Computed values

[HSE] NaLuTi2O6 (Amm2): calculated energy band gap = 4.04 eV
[vdW-DF-cx] C4 Hf1 Si2 Ti1 (P3m1, #156), biaxially strained by +3% in the (0001) plane: cell volume per atom = 12.9 Å^3/atom